Calculated properties

| crystal | space group | system | theory | remark | result |
|---|---|---|---|---|---|
| Ga₂SiS | I4̄2d, no. 122 | (110) surface, 5.9 Å slab | HSE06 | - | nearest-neighbor distance averaged over all atoms 2.382 Å; slab thickness between the outermost nuclei 5.078 Å; minimum nearest-neighbour distance 2.339 Å |
| Ca₂Mg₂Cu | R3̄m, no. 166 | (112̄0) surface, 7.8 Å slab | r2SCAN | - | nearest-neighbor distance averaged over all atoms 2.792 Å; slab thickness between the outermost nuclei 5.309 Å; minimum nearest-neighbour distance 2.648 Å |
| NiPSe₃ | R3̄, no. 148 | free-standing 2D crystal, number of layers: 2 | HSE06+D3 | not the ground state | nearest-neighbor distance averaged over all atoms 2.265 Å; thickness excluding van der Waals radii 10.01 Å; average spacing between neighboring layers 6.778 Å |
| NbPt3 | - | (100) film, about 9 Å thick, with Au for the outermost Pt | PBEsol | - | nearest-neighbor distance averaged over all atoms 2.708 Å; thickness excluding van der Waals radii 7.281 Å; nearest-neighbor distance between a substituted site and the rest of the film 2.779 Å |
| Mg₄ScRh₅ | P4/mmm, no. 123 | (110) surface, 8.8 Å slab | r2SCAN | - | nearest-neighbor distance averaged over all atoms 2.645 Å; slab thickness between the outermost nuclei 6.859 Å; minimum nearest-neighbour distance 2.606 Å |
| NiCuAl₂ | R3m, no. 160 | (112̄0) surface, 6.8 Å slab | r2SCAN | - | nearest-neighbor distance averaged over all atoms 2.406 Å; slab thickness between the outermost nuclei 5.620 Å; minimum nearest-neighbour distance 2.302 Å |
| InAlPSb | P2₁/m, no. 11 | (001) surface, 9.7 Å slab | r2SCAN | - | nearest-neighbor distance averaged over all atoms 2.552 Å; slab thickness between the outermost nuclei 6.992 Å; minimum nearest-neighbour distance 2.377 Å |
| AgInSe₂ | Pna2₁, no. 33 | (100) surface, 11.0 Å slab | HSE06 | - | nearest-neighbor distance averaged over all atoms 2.558 Å; slab thickness between the outermost nuclei 9.340 Å; minimum nearest-neighbour distance 2.509 Å |
| CoAl₂Si₂ | C2/m, no. 12 | (010) surface, 3.7 Å slab | r2SCAN | - | nearest-neighbor distance averaged over all atoms 2.330 Å; slab thickness between the outermost nuclei 2.985 Å; minimum nearest-neighbour distance 2.253 Å |
| ZrPt2S6 | C2/m | sheet, 2 layers | HSE06+D3 | - | nearest-neighbor distance averaged over all atoms 2.397 Å; thickness excluding van der Waals radii 8.752 Å; average spacing between neighboring layers 5.810 Å |
| Ag₂ZnF₅ | Cmcm, no. 63 | (110) surface, 8.0 Å slab | r2SCAN | - | nearest-neighbor distance averaged over all atoms 2.035 Å; slab thickness between the outermost nuclei 6.361 Å; minimum nearest-neighbour distance 1.947 Å |
| VSn₂S₆ | R3̄, no. 148 | free-standing 2D crystal, number of layers: 2 | r2SCAN+D3(BJ) | - | nearest-neighbor distance averaged over all atoms 2.406 Å; thickness excluding van der Waals radii 8.477 Å; average spacing between neighboring layers 5.680 Å |
| LaAg₃In₂ | P6₃/mmc, no. 194 | (101̄0) surface, 4.1 Å slab | r2SCAN | - | nearest-neighbor distance averaged over all atoms 2.883 Å; slab thickness between the outermost nuclei 2.593 Å; minimum nearest-neighbour distance 2.764 Å |
| BaPtSi₃ | I4mm, no. 107 | (100) surface, 6.6 Å slab | r2SCAN | - | nearest-neighbor distance averaged over all atoms 2.623 Å; slab thickness between the outermost nuclei 4.783 Å; minimum nearest-neighbour distance 2.370 Å |
| Nb3Ni5Sb5 | C2 | (100) surface, 13.8 Å film | r2SCAN | - | nearest-neighbor distance averaged over all atoms 2.461 Å; slab thickness between the outermost nuclei 12.97 Å; minimum nearest-neighbour distance 2.414 Å |
| Mg₄Pt₂GaSi | P6̄m2, no. 187 | (112̄0) surface, 4.3 Å slab | r2SCAN | - | nearest-neighbor distance averaged over all atoms 2.580 Å; slab thickness between the outermost nuclei 2.514 Å; minimum nearest-neighbour distance 2.329 Å |
| RhPt₂Al₃ | - | thin film exposing the (110) face, ~8 Å thick, outermost Al replaced by Cu | PBEsol | - | nearest-neighbor distance averaged over all atoms 2.536 Å; thickness excluding van der Waals radii 6.091 Å; nearest-neighbor distance between a substituted site and the rest of the film 2.600 Å |
| SrLaAgSe₃ | P2₁/m, no. 11 | (100) surface, 15.3 Å slab | HSE06 | - | nearest-neighbor distance averaged over all atoms 2.819 Å; slab thickness between the outermost nuclei 14.65 Å; minimum nearest-neighbour distance 2.646 Å |
| Ti₆C₂O | P4₂/mnm, no. 136 | (001) surface, 13.7 Å slab | r2SCAN | - | nearest-neighbor distance averaged over all atoms 2.056 Å; slab thickness between the outermost nuclei 12.28 Å; minimum nearest-neighbour distance 1.935 Å |
| TiTaB₃ | Cmcm, no. 63 | (001) surface, 10.7 Å slab | r2SCAN | - | nearest-neighbor distance averaged over all atoms 1.989 Å; slab thickness between the outermost nuclei 9.239 Å; minimum nearest-neighbour distance 1.718 Å |
| Au₃GaSn | P2₁/m, no. 11 | (010) surface, 8.4 Å slab | r2SCAN | - | nearest-neighbor distance averaged over all atoms 2.620 Å; slab thickness between the outermost nuclei 7.065 Å; minimum nearest-neighbour distance 2.549 Å |
| Ti₅Cr | Cmmm, no. 65 | (100) surface, 8.9 Å slab | r2SCAN | - | nearest-neighbor distance averaged over all atoms 2.563 Å; slab thickness between the outermost nuclei 6.980 Å; minimum nearest-neighbour distance 2.369 Å |
| Ca3Mg3In2Ga | P-62m | (10-10) surface, 13.7 Å film | r2SCAN | - | nearest-neighbor distance averaged over all atoms 3.009 Å; slab thickness between the outermost nuclei 12.32 Å; minimum nearest-neighbour distance 2.810 Å |
| BaSrPt | F4̄3m, no. 216 | (110) surface, 15.8 Å slab | r2SCAN | - | nearest-neighbor distance averaged over all atoms 3.152 Å; slab thickness between the outermost nuclei 13.67 Å; minimum nearest-neighbour distance 3.012 Å |
| BaCa₂Sn | Cmcm, no. 63 | (110) surface, 9.5 Å slab | r2SCAN | - | nearest-neighbor distance averaged over all atoms 3.277 Å; slab thickness between the outermost nuclei 8.525 Å; minimum nearest-neighbour distance 3.116 Å |
| La₂Pt₂Au | P4/mbm, no. 127 | (101) surface, 12.1 Å slab | r2SCAN | - | nearest-neighbor distance averaged over all atoms 2.860 Å; slab thickness between the outermost nuclei 11.34 Å; minimum nearest-neighbour distance 2.640 Å |
| KMnSbI₆ | P312, no. 149 | (112̄0) surface, 3.8 Å slab | HSE06 | - | nearest-neighbor distance averaged over all atoms 2.798 Å; slab thickness between the outermost nuclei 3.818 Å; minimum nearest-neighbour distance 2.654 Å |
| V2Pt3 | I4/mmm | (110) surface, 5.7 Å film | r2SCAN | - | nearest-neighbor distance averaged over all atoms 2.579 Å; slab thickness between the outermost nuclei 3.899 Å; minimum nearest-neighbour distance 2.549 Å |
| Sc₃RuPt₂ | P3̄m1, no. 164 | (101̄0) surface, 3.9 Å slab | r2SCAN | - | nearest-neighbor distance averaged over all atoms 2.633 Å; slab thickness between the outermost nuclei 2.673 Å; minimum nearest-neighbour distance 2.572 Å |
| Ca₃Pd₂Au | - | thin film exposing the (110) face, ~7 Å thick, outermost Au replaced by Ag | PBEsol | - | nearest-neighbor distance averaged over all atoms 2.938 Å; thickness excluding van der Waals radii 5.050 Å; nearest-neighbor distance between a substituted site and the rest of the film 3.013 Å |
| USbSe | P4/nmm, no. 129 | (100) surface, 6.1 Å slab | PBEsol | - | nearest-neighbor distance averaged over all atoms 2.870 Å; slab thickness between the outermost nuclei 4.458 Å; minimum nearest-neighbour distance 2.765 Å |
| La₃V₂N₆ | I4/mmm, no. 139 | (101) surface, 3.8 Å slab | r2SCAN | - | nearest-neighbor distance averaged over all atoms 2.009 Å; slab thickness between the outermost nuclei 2.998 Å; minimum nearest-neighbour distance 1.780 Å |